We ran transition-state theory on optB88-vdW//r2SCAN+rVV10 (no better than guessing on published processes) on the initial uptake of HfI4 with no inhibitor on TiN(111), with a full layer of O in the places of the next N, and H on one O in three versus amorphous SiO2 with 4.1 OH per nm² (precursor at 10 Pa) (remark: r2SCAN+rVV10 missed its lab check on sticking probabilities; first steps on ideal surfaces, not a film's selectivity; one patch of a glass that a learned potential made; the reference surface relaxed to a lower form; the slab has a lower form; this approach missed its lab check on selectivity) and found that its log₁₀ of the uptake-rate ratio of oxidized TiN to SiO$_2$ at 150 °C is 0.0, its log₁₀ of the uptake-rate ratio of oxidized TiN to SiO$_2$ at 250 °C is 0.0 and its log₁₀ of the uptake-rate ratio of oxidized TiN to SiO$_2$ at 350 °C is 0.0.